First-principles data

Formula & Space group & Theory & Remark & ΔE$_{mix}$ vs. R-3c Pt$_{3}$B$_{2}$ and R-3c Pd$_{3}$B$_{2}$ [meV/atom] \\
\hline
PdPt$_{5}$B$_{4}$ & C2 & r²SCAN+rVV10 & doubtful: it includes the strain energy of another functional's geometry & -11.94 \\